DFT results

| formula | symmetry | system | theory | remark | surface energy [J/m2] |
|---|---|---|---|---|---|
| VNbO4 | I-4m2, #119 | (100) face, t_film = 3.9 Å | DFT (PBEsol) | doubtful: it includes the strain energy of another functional's geometry | 0.71 |